A lead dopant on a nickel site (Pb_{Ni}) in γ′-AlNi₃ (1/24 substitution) was studied in BEEF-vdW (remark: doubtful), where its substitution energy equals 2.00 eV.